formula & case & theory & remark & result \\
\hline
the gas-phase protolysis SiHClI2 + HCl → SiCl2I2 + H2 & - & r2SCAN-D4//ωB97X-D3(BJ) & - & Δ$_r$H(298 K) -78.5 kJ mol⁻¹ \\
ZB gallium arsenide & complex of a gallium-on-arsenic antisite and a nitrogen substitutional on arsenic (Ga$_\text{As}$–N$_\text{As}$), charge +1, spin 1/2, about C1 symmetry, nucleus: Ga with 1 N at 2.03 Å, 1 Ga at 2.46 Å and 2 As at 2.54 to 2.58 Å, 2.46 Å from the atom with the most spin & r2SCAN on HSE06 geometries & rough, as it's sensitive to the k-mesh; the isotropic part lacks core polarization; in a test radical the isotropic part was over 25% off the all-electron value & isotropic hf interaction constant a of ⁶⁹Ga 53.5 MHz; ⁶⁹Ga anisotropic hyperfine parameter b (A∥ = a + 2b) 14.4 MHz \\
bare Cu(110) & ordered monolayer of the phosphonic acid C6H7O3P (R-PO(OH)2 → RPO3H* + ½ H2, R = phenyl), 4.46 molecules per nm², 2 per cell & rev-vdW-DF2 & this kind of calculation missed its lab check; a proton has passed between the heads, so the equation gives their average form & film thickness from the topmost atom of the uncoated substrate to the topmost atom of the monolayer, ignoring hydrogen 6.8 Å \\
Si$_{0.5}$Ge$_{0.5}$(100) passivated with OH on the Si end and H on the Ge end of every dimer, switching sides from one dimer to the next in the row & C atom (in C4F6; bonded to 2 F and C) of reacted hexafluorobutadiene (inserted into a surface Ge-Si bond), adsorbate coverage of 0.82 per nm² & r2SCAN ΔSCF on r2SCAN+rVV10 geometries & not checked against measurements; one random arrangement of the alloy; other products may be lower & C 1s chemical shift in the initial-state approximation, referenced to carbon bonded to 2 F and one C in the free C$_4$F$_6$ molecule -0.43 eV \\
amorphous indium-gallium oxide (1:1 In:Ga) & In atom (neighbours O at 2.08, 2.10, 2.13 and 2.23 Å; H at 1.89 Å; nearest metal In at 3.15 Å; 1.89 Å from the defect) at an O vacancy holding one H (charge 0; as H on metal; the missing O was bonded to 2 In and 1 Ga; nearest metals Ga at 2.0 Å, In at 2.0 Å, In at 2.1 Å, In at 3.7 Å and Ga at 3.7 Å) & LAK on r2SCAN geometries & not checked against measurements; a learned potential made the glass; it may ionize in a larger cell; the isotropic part lacks core polarization; this form is never the stable one in HSE06 & isotropic part of the ¹¹⁵In hyperfine tensor -113 MHz; A$_{min}$(¹¹⁵In) (hyperfine principal value of smallest magnitude) -85.0 MHz; ¹¹⁵In hyperfine interaction along the principal axis of second-strongest coupling -125 MHz; principal hyperfine parameter A$_{ii}$ of ¹¹⁵In (largest in magnitude) -129 MHz \\
the gas-phase abstraction Ta(CH3)3Cl2 + SiCl3 → Ta(CH3)3Cl + SiCl4 & - & collision-limit rate theory on PW6B95-D3(BJ)//ωB97X-D3(BJ) & not checked against measurements; no saddle was found, and the real rate may be far lower; a second search found a slower path, over a saddle; strong spin-orbit coupling is left out & upper limit to log₁₀ k at 100 °C (high-pressure limit, k in cm³ molecule⁻¹ s⁻¹) -9.6; upper limit to log₁₀ k at 200 °C (high-pressure limit, k in cm³ molecule⁻¹ s⁻¹) -9.6; upper limit to log₁₀ k at 300 °C (high-pressure limit, k in cm³ molecule⁻¹ s⁻¹) -9.5; upper limit to log₁₀ k at 400 °C (high-pressure limit, k in cm³ molecule⁻¹ s⁻¹) -9.5 \\
h-boron nitride & complex of an oxygen substitutional on nitrogen and interstitial hydrogen (O$_\text{N}$–H$_\text{i}$), at the measured lattice, charge +1, spin 1/2, about Cs symmetry, nucleus: O with 3 B at 1.47 to 1.55 Å, part of the defect, 2.21 Å from the atom with the most spin & PBEsol on HSE06 geometries & - & isotropic part of the ¹⁷O hyperfine tensor -28.0 MHz; ¹⁷O anisotropic HFCC A$_{aniso}$ (A∥ = A$_{iso}$ + 2A_aniso) -6.41 MHz; ¹⁷O C$_Q$ 5.23 MHz; spin-up minus spin-down electron count in the atom's Voronoi cell 0.038 electrons \\
pristine Co(0001) & surface Co atom (bonded to 9 Co, and to P of the adsorbate; 0.1 Å above the adsorbate-free surface's top heavy atom) beside intact adsorbed PH3, adsorbate coverage of 1.19 per nm² & RPBE ΔSCF on r2SCAN+rVV10 geometries & its lab check passed, but had no case like this; at best metastable, as a reacted form is lower; about the mean of a spin-split line & E$_B$(Co 2p3/2) − E$_B$(substrate Co 2p3/2) -0.02 eV \\
bare Mo(110) surface & loss peak (mostly the O-C stretch of CH3 bonded to O) in the infrared difference spectrum (after less before, reacting groups only, field normal to the surface, 20 cm-1 line width) of the step OMe* → H2C=O* + H* (earlier: OMe is adsorbed alone), cell area 1.1 nm² & r2SCAN+rVV10 & such values missed their lab check in r2SCAN+rVV10; the product may have lower forms & harmonic vibrational frequency 1005 cm⁻¹ \\
perovskite CaTiO$_3$:Sc,Ta (1 Sc_Ti + 1 Ta_Ti per 8 f.u.) & most stable configuration found, fully relaxed, P1 symmetry, pseudocubic a ≤ b ≤ c, clamped single-domain values at 0 K & PBEsol & the same calculation in r2SCAN+rVV10 missed its lab check; functionals disagree on how polar it is; the cell is polar, so this may be a frozen ferroelectric's response; r2SCAN+rVV10 overestimates undoped CaTiO3's permittivity & mean static relative permittivity 118; ε$_s$ along a 136; b-axis static dielectric constant 109; static dielectric tensor component ε$_{cc}$ 109 \\
GaF3(01-12) at its fivefold site & reaction Ga(CO)* + CO(g) → Ga(CO)2* at a top Ga atom (originally bonded to 5 F), 2.01 nm² cell & ωB97M-V//r2SCAN+rVV10 & not checked against measurements; a state may be metastable & reaction energy of ligand uptake 1.65 eV \\
clean θ-TaN(0001) (Ta-terminated) & ordered monolayer of the phosphonic acid C18H39O3P (R-PO(OH)2 → RPO3H* + ½ H2, R = octadecyl), 3.36 molecules/nm², 1 per cell & r2SCAN+rVV10 on rev-vdW-DF2 geometries & not checked against measurements & work function of the bare surface 5.24 eV \\